Simulation summary

Compound, Symmetry, Functional, Result
YCo2In, P63/mmc, BEEF-vdW, net magnetic moment μ 0.4 Bohr magnetons per atom
CsAuF6, R-3, r2SCAN, volume per atom 18 Å³ per atom